BaCuZn2 (space group R-3m) by DFT-r2SCAN -> mean Bader effective charge Q_B of Ba 1.13 e, mean Bader effective charge Q_B of Cu -0.53 e, mean Bader effective charge Q_B of Zn -0.30 e
HfCrPtO6 (space group P42nm, No. 102) by DFT-r2SCAN -> mean Bader effective charge Q_B of Pt 1.73 e, mean Bader effective charge Q_B of Cr 2.07 e, mean Bader effective charge Q_B of Hf 2.74 e, mean Bader effective charge Q_B of O -1.09 e
Zr2Au2Ga3 (space group Cmcm) by DFT-r2SCAN -> mean Bader effective charge Q_B of Zr 1.39 e, mean Bader effective charge Q_B of Au -0.82 e, mean Bader effective charge Q_B of Ga -0.38 e
OsK2Br6 (space group C2/m, No. 12) by r²SCAN+rVV10 -> mean Bader effective charge Q_B of K 0.87 e, mean Bader effective charge Q_B of Os 1.13 e, mean Bader effective charge Q_B of Br -0.48 e
GaInPd (space group Pnma, No. 62) by DFT-r2SCAN -> mean Bader effective charge Q_B of Pd -0.82 e, mean Bader effective charge Q_B of In 0.54 e, mean Bader effective charge Q_B of Ga 0.28 e
VRhIr6 (space group P4/mmm) by DFT-r2SCAN -> mean Bader effective charge Q_B of V 1.40 e, mean Bader effective charge Q_B of Rh 0.15 e, mean Bader effective charge Q_B of Ir -0.26 e
Bi3Y6SbTe2 (space group C2/m, No. 12) by r²SCAN+rVV10 -> mean Bader effective charge Q_B of Y 1.70 e, mean Bader effective charge Q_B of Bi -1.76 e, mean Bader effective charge Q_B of Sb -1.87 e, mean Bader effective charge Q_B of Te -1.51 e
Al4CdAs4S (space group R3m, No. 160) by DFT-r2SCAN -> mean Bader effective charge Q_B of Cd 0.81 e, mean Bader effective charge Q_B of Al 2.10 e, mean Bader effective charge Q_B of As -2.00 e, mean Bader effective charge Q_B of S -1.20 e
SnAu5Ag4 (space group P4/mmm, No. 123) by DFT-r2SCAN -> mean Bader effective charge Q_B of Ag 0.23 e, mean Bader effective charge Q_B of Au -0.33 e, mean Bader effective charge Q_B of Sn 0.73 e
Cd5HgCl12 (space group C2/m, No. 12) by r²SCAN+rVV10 -> mean Bader effective charge Q_B of Hg 0.95 e, mean Bader effective charge Q_B of Cd 1.21 e, mean Bader effective charge Q_B of Cl -0.58 e
C16H14N4S2 (space group Pc, No. 7) by r²SCAN+rVV10 -> mean Bader effective charge Q_B of C 0.24 e, mean Bader effective charge Q_B of H 0.08 e, mean Bader effective charge Q_B of N -1.28 e, mean Bader effective charge Q_B of S 0.10 e
SrIrAl2 (space group R-3m) by DFT-r2SCAN -> mean Bader effective charge Q_B of Sr 1.39 e, mean Bader effective charge Q_B of Ir -4.45 e, mean Bader effective charge Q_B of Al 1.53 e
PdRuLaSi2 (space group I-4m2, No. 119) by DFT-r2SCAN -> mean Bader effective charge Q_B of La 1.55 e, mean Bader effective charge Q_B of Ru -0.81 e, mean Bader effective charge Q_B of Pd -0.85 e, mean Bader effective charge Q_B of Si 0.06 e
La4Ce3AcN8 (space group R-3m) by DFT-r2SCAN -> mean Bader effective charge Q_B of La 1.74 e, mean Bader effective charge Q_B of Ce 1.86 e, mean Bader effective charge Q_B of Ac 1.87 e, mean Bader effective charge Q_B of N -1.80 e
BiSn2Y6Te3 (space group C2/m, No. 12) by r²SCAN+rVV10 -> mean Bader effective charge Q_B of Y 1.69 e, mean Bader effective charge Q_B of Sn -2.01 e, mean Bader effective charge Q_B of Bi -1.74 e, mean Bader effective charge Q_B of Te -1.46 e
Rh2Pt9Ag (space group P4/mmm) by DFT-r2SCAN -> mean Bader effective charge Q_B of Rh 0.31 e, mean Bader effective charge Q_B of Pt -0.10 e, mean Bader effective charge Q_B of Ag 0.32 e
Co12Mg2P7 (space group P-6, No. 174) by DFT-r2SCAN -> mean Bader effective charge Q_B of Mg 1.69 e, mean Bader effective charge Q_B of Co 0.10 e, mean Bader effective charge Q_B of P -0.66 e
Ba3Ti3O12B2 (space group P-62m, No. 189) by DFT-r2SCAN -> mean Bader effective charge Q_B of Ba 1.63 e, mean Bader effective charge Q_B of Ti 2.37 e, mean Bader effective charge Q_B of B 2.39 e, mean Bader effective charge Q_B of O -1.40 e
Ir9Ta2Sc (space group P4/mmm, No. 123) by DFT-r2SCAN -> mean Bader effective charge Q_B of Sc 1.65 e, mean Bader effective charge Q_B of Ta 1.79 e, mean Bader effective charge Q_B of Ir -0.58 e
ScNiRhSn (space group F-43m) by DFT-r2SCAN -> mean Bader effective charge Q_B of Sc 1.56 e, mean Bader effective charge Q_B of Ni -0.49 e, mean Bader effective charge Q_B of Rh -1.20 e, mean Bader effective charge Q_B of Sn 0.14 e
Ga2Sn (space group P63/mmc) by DFT-r2SCAN -> mean Bader effective charge Q_B of Ga -0.06 e, mean Bader effective charge Q_B of Sn 0.13 e
MgNi2In (space group P4/mmm) by DFT-r2SCAN -> mean Bader effective charge Q_B of Mg 1.58 e, mean Bader effective charge Q_B of Ni -0.82 e, mean Bader effective charge Q_B of In 0.06 e
Al9Rh3La2 (space group C2/c, No. 15) by DFT-r2SCAN -> mean Bader effective charge Q_B of La 1.23 e, mean Bader effective charge Q_B of Rh -3.70 e, mean Bader effective charge Q_B of Al 0.96 e
Tm15S22 (space group C2/m, No. 12) by DFT-r2SCAN -> mean Bader effective charge Q_B of Tm 1.97 e, mean Bader effective charge Q_B of S -1.34 e